Calculated properties

Task: estimate the DFT (r2SCAN) result for an O atom (bonded to 1 In, 1 Ga and 1 Zn; 2.86 Å from the defect) at an O vacancy holding one H (charge -1; as H on metal; the missing O was bonded to 3 In; nearest metals In at 1.9 Å, In at 1.9 Å, In at 2.0 Å, Zn at 2.9 Å and Ga at 3.5 Å) in a-InGaZnO4 model prepared by cooling at 3 K/ps (remark: such values missed their lab check; a learned potential made the glass; metals trap two of the electrons, and in HSE06 such forms are almost never as stable as charge +1; includes a lasting rearrangement of the glass).
Answer: quadrupole coupling C_Q of ¹⁷O 4.99 MHz and field-gradient asymmetry η 0.59